DFT results

Crystal & Symmetry & Case & Theory & Remark & Result \\
\hline
tetragonal FH$_{2}$Y & P4/mmm & pressure: 6 GPa & PET-MAD-S 1.6 (machine-learned potential) & - & cell volume per atom 17.6 Å³ per atom \\
monoclinic PbSnZn$_{2}$ & Pm & - & MACE-MPA-0 (machine-learned potential) & doubtful & bulk elastic modulus 43 GPa \\